Simulation summary

We ran PBEsol on CoCu₂Sn in P4/mmm, No. 123 and found that its DOS within ~0.2 eV of E_F is 0.709 states/eV per atom, its mean Fermi velocity ⟨v_F⟩ is 3.502 10⁵ m/s, its spin polarization near the Fermi level is 5.22 % and its largest single-site spin moment (m_max) is 0.150 Bohr magnetons.

When Au2CuSn in C2/m (at 0.5 GPa) is calculated with PBE+SOC, the DOS within ~0.2 eV of E_F is 0.278 states/eV per atom and the mean Fermi velocity ⟨v_F⟩ is 8.858 10⁵ m/s.

We ran BLYP on TaVN₂ in Imm2, No. 44 (remark: doubtful) and found that its DOS within ~0.2 eV of E_F is 0.101 states/eV per atom.

When ReVS₂Se₂ in P3m1, No. 156 is calculated with LAK, the DOS within ~0.2 eV of E_F is 0.746 states/eV per atom.